- gaseous RuOBr2, name: dibromooxoruthenium: ωB97M-V//ωB97X-D3(BJ) (remark: a ground state's spin is unsure) lowest-energy spin multiplicity 1
- gaseous Ru(allyl)Cl(CO)⁻, anion of: (allyl)(carbonyl)chlororuthenium: ωB97M-V//ωB97X-D3(BJ) lowest-energy spin multiplicity 2